Calculated properties

PBEsol on rescaled r²SCAN geometries predicts that a free-standing [100] nanowire (d = 0.83 nm) of tetragonal Ta2Si (space group I4/mcm, no. 140) (modeled as a periodic Ta14Si7 cell of 21 atoms) (remark: this method missed its lab check on elements' work functions) has a Φ of 3.76 eV.

rev-vdW-DF2//r²SCAN+rVV10 predicts that I/Ru(10-10) with 1.1 I atoms nm⁻² adsorbed on the originally clean surface (A = 0.92 nm² per surface cell) (remark: r2SCAN+rVV10 missed its lab check on level shifts; r2SCAN+rVV10's magnetism here may be an artefact) has a WF of 4.94 eV and a shift in work function (ΔΦ) caused by the surface modification of -0.07 eV.

r²SCAN+rVV10 predicts that initially bare Ir(100), after adsorbing 13.6 S per nm² (1.18 nm² cell) (remark: a rebuilt layer, which a real surface needn't reach; this method missed its lab check on level shifts) has a WF of 5.33 eV and a shift in work function (ΔΦ) caused by the surface modification of -0.41 eV.

rev-vdW-DF2 predicts that the NH-covered Al/Cu-terminated θ-CuAl2(101) surface (lateral cell area: 1.41 nm²) has a surface work function at 0.7 adsorbates/nm² of 4.42 eV, a q_Bader per adsorbate (average, 0.7 nm⁻²) of -1.45 e, a surface work function at 4.3 adsorbates/nm² of 3.78 eV, a q_Bader per adsorbate (average, 4.3 nm⁻²) of -1.53 e, a surface work function at 6.4 adsorbates/nm² of 3.45 eV and a q_Bader per adsorbate (average, 6.4 nm⁻²) of -1.55 e.

PBEsol on rescaled r²SCAN geometries predicts that a free-standing 1.16 nm diameter [110] nanowire of AuAl2 (space group Fm-3m) (25 atoms per repeat, as Al16Au9) (remark: this method missed its lab check on elements' work functions) has a Φ of 4.31 eV.